Calculated properties

Calculations on a $\mathrm{N_{O}}$ center in rutile SnO$_2$ in P4$_2$/mnm, No. 136 (charge 0, spin 1/2, about C2v symmetry, nucleus: Sn with 6 O at 2.04 to 2.07 Å, 4.7 Å from the atom with the most spin) with HSE06 (remark: the isotropic part lacks core polarization) yield a principal ¹¹⁹Sn hyperfine value (smallest in size) of 22.1 MHz, a principal ¹¹⁹Sn hyperfine value (middle in size) of 22.2 MHz and a principal ¹¹⁹Sn hyperfine value (largest in size) of 24.1 MHz.